Calculated properties

## ordered InP0.5As0.25Sb0.25 (Cm, #8), neutral Va_In defect (site 2 of 8), 32 atoms per supercell
DFT-PBEsol results
theoretical gap between filled and empty levels: 0.000 eV

## ordered WSSe0.5Te0.5 (P3m1, #156)
vdW-DF2 results
theoretical gap between filled and empty levels: 0.000 eV

## Pb8 Sb1 Se4 Sn8 Te11 (R3m, #160)
SCAN+rVV10 results
theoretical gap between filled and empty levels: 0.000 eV

## Sc2Ni (Fd-3m), Co substituting for Ni, 1 in 8
DFT-PBEsol results
theoretical gap between filled and empty levels: 0.000 eV

## Cl6 K1 Na2 Y1 (R3, #146), Te_Cl defect (site 1 of 2), 1 in every 18 substituted
RS-DDH results
theoretical gap between filled and empty levels: 3.380 eV
net spin moment of the cell: 1 μB
largest spin moment on one atom: 0.652 μB

## ordered HgSe0.5Te0.5 (R3m, #160), neutral Te_Se defect (site 2 of 2), 32 atoms per supercell
DFT-r2SCAN results
theoretical gap between filled and empty levels: 0.000 eV

## ordered ZnS0.25Se0.75 (P3m1, #156), neutral Cu_i defect, 32 atoms per supercell
DFT-HSE06 results
theoretical gap between filled and empty levels: 0.000 eV

## Pb4Cd2Se3Te3 (Cm), In substituting for Pb (site 2 of 4), 1 in 12
TASK results
theoretical gap between filled and empty levels: 0.000 eV